First-principles data

formula, system, method, remark, areal density of contacts from the film's O to the electrode's Mo [per nm²], shortest length of contacts from the film's O to the electrode's Mo [Å], mean length of contacts from the film's O to the electrode's Mo [Å], areal density of contacts from the film's Hf to the electrode's Mo [per nm²], shortest length of contacts from the film's Hf to the electrode's Mo [Å], mean length of contacts from the film's Hf to the electrode's Mo [Å]
"MFM capacitor at V = 0 (film: Pca21 Hf₀.₅Zr₀.₅O₂ (001), both electrodes: Mo (110))", "8 cation planes thick, ordered alloy, bcc Mo strained to fit the film, single domain, polarization counted from cubic fluorite, with In in place of all the outermost cations and 1/2 O removed for each outermost cation at its top interface, polarized away from the top interface, at the interface that the polarization points toward", r2SCAN+rVV10, not checked against measurements; an interface reacted; the film reconstructed here, 12.6, 2.09, 2.21, 12.6, 2.82, 3.30